Computed values

* Ta5Rh (P4/mmm), (110) surface, 9.2 Å film: r2SCAN+D3(BJ)-ATM work function 4.65 eV
* orthorhombic Ni$_3$Pd$_3$AgBi (No. 38): PET-OMat-S (machine-learned potential) shear modulus (Hill average) 41.94 GPa, Young's modulus (Hill average) 114.5 GPa, highest zone-centre vibration of the computed cell 210.8 cm⁻¹, energy of mixing from Pd6AgBi and Ni6AgBi in the P4/mmm structure 27.59 meV/atom, Poisson's ratio (Hill average) 0.365, longitudinal speed of sound in a polycrystal 4.190 km/s